Computed values

r2SCAN+rVV10 gives CaN2F2(10-2) (No. 12) (top layer NF, then Ca) a displacement of surface fluorine atoms away from the middle of the slab of -0.08 Å and a displacement of surface nitrogen atoms away from the middle of the slab of 1.50 Å.
r2SCAN+rVV10 predicts that rock-salt PbSe(111) (top layer a half-occupied layer of Pb, then Se) has a displacement of surface lead atoms away from the middle of the slab of -0.36 Å.
r2SCAN gives Ni2ZrP2(001) (No. 139) (top layer a half-occupied layer of Zr, then P) a displacement of surface zirconium atoms away from the middle of the slab of -0.44 Å.
r2SCAN+U+rVV10 gives the (11-1) surface of C6H12CaMnO12 (C2/c) (ending in H (out of CaCH2O) over O, HO (out of H2O), H (out of H2O), CaCHO (out of CaCH2O) and HO) a displacement of surface hydrogen atoms away from the middle of the slab of 0.25 Å.
r2SCAN predicts that the (0001) surface of Mn2Co4GaSi (R-3m) (ending in half a plane of Ga over Co) has a displacement of surface gallium atoms away from the middle of the slab of -0.12 Å.
r2SCAN gives the (0001) surface of NiAs-type AlAs (P63/mmc) (ending in half a plane of As over Al) a displacement of surface arsenic atoms away from the middle of the slab of 0.11 Å.
r2SCAN predicts that the (1-10) surface of Y3CuO6 (P-1) (ending in O over O and O) has a displacement of surface oxygen atoms away from the middle of the slab of -0.06 Å.
r2SCAN+U predicts that the (010) surface of Sr7Mn4O12 (P21/c) (ending in O over O, SrMn and O) has a displacement of surface oxygen atoms away from the middle of the slab of -0.06 Å.
r2SCAN gives MgCa3O4(001) (No. 47) (top layer a half-occupied layer of CaO, then Ca) a displacement of surface calcium atoms away from the middle of the slab of -0.20 Å and a displacement of surface oxygen atoms away from the middle of the slab of -0.11 Å.
r2SCAN gives matlockite-type BaClF(101) (No. 129) (top layer Cl, then F) a displacement of surface chlorine atoms away from the middle of the slab of -0.16 Å.
r2SCAN+rVV10 gives C16H20CoN14S2(111) (No. 2) (top layer S (out of HNS), then CH, HN (out of HNS) and CH2) a displacement of surface sulfur atoms away from the middle of the slab of -0.54 Å.
r2SCAN+rVV10 predicts that the (101) surface of Al2BiSb (I-42d) (ending in half a plane of Al over Bi) has a displacement of surface aluminum atoms away from the middle of the slab of -2.00 Å.